First-principles data

r2SCAN+rVV10 predicts that one CO2 molecule in densified amorphous SiO2 network (passing through a ring of 8 Si and 8 O at one periodic cell's bottleneck, centred 2.11 Å from the nearest atom of the undisturbed structure, closest contact 2.43 Å between C of the gas and O of the glass) (remark: not checked against measurements; the glass is a bond-switching model; a lower path may be missing) has a barrier to permeation (highest point of the easiest path through the glass, relative to the free gas) of 2.24 eV, a barrier to diffusion (highest point of the easiest path through the glass, relative to the lowest site) of 2.47 eV and a zero-point correction to the barrier to permeation of 0.06 eV.
r2SCAN+rVV10 gives one HF molecule in porous low-k organosilicate glass (SiCOH) with two methyl groups per three Si atoms (simulated as Si27C18O45H54) (diffusion bottleneck in a single cell, its center 2.25 Å from the closest atom of the guest-free glass, closest contact d(F–H) = 2.40 Å) (remark: not checked against measurements; the glass is a bond-switching model; the top is approximate, as no saddle converged) a barrier to permeation (highest point of the easiest path through the glass, relative to the free gas) of -0.28 eV, a barrier to diffusion (highest point of the easiest path through the glass, relative to the lowest site) of 0.23 eV and a zero-point correction to the barrier to permeation of 0.03 eV.
rev-vdW-DF2 on r2SCAN+rVV10 geometries predicts that one NH3 molecule in B- and P-doped silica glass with B:P:Si = 3:2:14 (simulated as Si28B6P4O75) (at the bottleneck in one glass model, encircled by 5 Si, 1 B, 1 P and 7 O atoms, centred 2.14 Å from the closest atom of the undistorted host, tightest contact 2.12 Å from guest H to host O) (remark: not checked against measurements; the glass is a bond-switching model; a lower path may be missing) has a barrier to permeation (highest point of the easiest path through the glass, relative to the free gas) of 0.41 eV and a barrier to diffusion (highest point of the easiest path through the glass, relative to the lowest site) of 1.39 eV.
r2SCAN+rVV10 gives one HF molecule in C96H54 model of a-C:H at 36 at% H (bottleneck of one supercell, 17-atom C ring, centered 1.6 Å from the nearest atom of the pristine host, shortest guest–host distance 1.91 Å for F···H) (remark: not checked against measurements; the glass is a bond-switching model) a barrier to permeation (highest point of the easiest path through the glass, relative to the free gas) of 0.63 eV, a barrier to diffusion (highest point of the easiest path through the glass, relative to the lowest site) of 1.22 eV and a zero-point correction to the barrier to permeation of 0.06 eV.
r2SCAN on r2SCAN+rVV10 geometries predicts that one N2 molecule in amorphous SiOCN with 11% H (modelled as Si40O40N18C10H14) (remark: not checked against measurements; the glass is a bond-switching model; for the intact gas, which may also react with the glass) has a barrier to permeation (highest point of the easiest path through the glass, relative to the free gas, median over 5 cells) of 1.08 eV and a barrier to diffusion (highest point of the easiest path through the glass, relative to the lowest site, median over 5 cells) of 1.16 eV.